DFT results

Formula; System; Theory; Result
first intermediate in the aqueous oxidation of the Ga-Sb bond of GaCl2(H2O)-SbH2 (a cluster model of GaSb) by Br2; "3 further explicit waters, etchant at 1 mol/L, multistep oxidation; at this point: with the bond whole and no new group other than water on the metal after the oxidant has split"; B3LYP-D4/C-PCM; interatomic distance r(Ga-Sb) for the bond to the departing group 2.689 angstrom
first reaction intermediate formed when HBr breaks the Ga-Sb bond of GaCl2(H2O)-SbH2 (a model cluster for GaSb) in water; "3 further explicit waters, etchant at 1 mol/L, its parts already together, a path on which the metal first binds the new group; at this point: with the bond whole and a new group other than water on the metal"; B3LYP-D4/C-PCM; "interatomic distance r(Ga-Sb) for the bond to the departing group 2.638 angstrom; Ga–Br bond distance (new bond) 2.422 angstrom; angle between the newly formed bond and the leaving-group bond 118 °"